Crystal, System, Functional, Remark, Result
Ir(CH2CHCH2)(CO)2* dissociation into Ir(CH2CHCH2)(CO)* and CO* on Ir(100), -, rev-vdW-DF2, this method puts whole depositions too far uphill, ΔE of reaction with adsorbates at infinite separation -0.50 eV
the reaction Si2H6* → SiH3SiH2* + H* on Si-terminated CoSi2(111) precovered with 1.8 PF3 per nm², 1.12 nm² cell, optB88-vdW//rev-vdW-DF2, not checked against measurements; an adsorbed state may be short-lived, ΔE of reaction with adsorbates at infinite separation -0.59 eV
the reaction CH3CH2I* → C2H5* + I* on Ru(0001) precovered with 1.3 PhEt per nm², "1.59 nm² cell, PhEt: ethylbenzene", optB88-vdW//rev-vdW-DF2, not checked against measurements, ΔE of reaction with adsorbates at infinite separation -1.36 eV
decomposition of N2O* to NO* + N* over Rh(111) in the presence of coadsorbed cyclopentadienyl (Cp) at 1.9 nm⁻², supercell area of 1.57 nm², rev-vdW-DF2, not checked against measurements, ΔE of reaction with adsorbates at infinite separation -1.84 eV
"elementary step CH3CCHC(CH2)O* → CH2CCHC(CH2)O* + H* on the Al/Cu-terminated η2-CuAl(001) surface, with cell axes ordered b < c < a", -, RPBE//rev-vdW-DF2, not checked against measurements, ΔE of reaction with adsorbates at infinite separation 0.69 eV
α-cristobalite SiO2(101) with a single-silanol surface concentration of 4.9 × 10¹⁴ cm⁻², "reaction O-Al(iBu)2* + NH3 → O-Al(iBu)(NH2)* + isobutane (co-reactant's ligand exchange; following O-H* + Al(iBu)3 → O-Al(iBu)2* + isobutane; the grafted Al is bonded to one O and one OH of the surface), cell area 1.63 nm²", HSE06-D3(BJ)//r²SCAN+rVV10, not checked against measurements, "final-state energy with the by-product desorbed, referenced to the isolated reactants -0.48 eV; ΔE_rxn (separated reactants → separated products, best site found) -1.15 eV; net energy change for adsorption plus surface reaction, starting from separated reactants and excluding product desorption -0.76 eV; energy required to desorb the gaseous product 0.28 eV"
the reaction HfH(cyclo[CCHCHCHCH])(Cp)* → HfH(cyclo[CCHCHCHCH])* + (Cp)* on Hf/N-terminated HfN(100), -, r²SCAN+rVV10//rev-vdW-DF2, this method puts whole depositions too far uphill, ΔE of reaction with adsorbates at infinite separation 0.49 eV
MoF2* → MoF* + F* on the Mo/Si-terminated (110) surface of tetragonal MoSi2, -, RPBE//rev-vdW-DF2, this method puts whole depositions too far uphill, ΔE of reaction with adsorbates at infinite separation 0.07 eV